DFT results

Crystal; Symmetry; Case; Functional; Result; observed
tetragonal BaO2; I4/mmm; -0.75% uniaxial strain along [001]; r2SCAN+D3(BJ)-ATM; "lowest optical phonon frequency at Γ (imaginary shown as negative) 171.2 cm-1; mean clamped-ion dielectric constant 3.381; polarization-averaged long-wavelength refractive index 1.839; optical birefringence (extraordinary minus ordinary) 0.087"; unstrained BaO2 (I4/mmm): refractive index = 1.85 (at 589 nm, greatest principal value)
Ga3PAs2; Imm2; -; MS2; computed minimum vertical band gap 1.388 eV; -